cubic AlRuCrHf (F-43m), (110) facet, d_slab = 19.8 Å
functional: HSE06
remark: doubtful
calculated bandgap: 0.00 eV

Ca4Pd3Zn (Pmm2)
functional: r²SCAN
calculated bandgap: 0.00 eV

cubic SnInAu (F-43m)
functional: SCAN+rVV10
calculated bandgap: 0.00 eV

Ru2PtNiAl4 (R-3m), (11-20) surface, 4.2 Å film
functional: r²SCAN
calculated bandgap: 0.00 eV